Calculated properties

Cs2Sr3I8 [C2/m] | r2SCAN+rVV10 | V/N 53.6 Å³/atom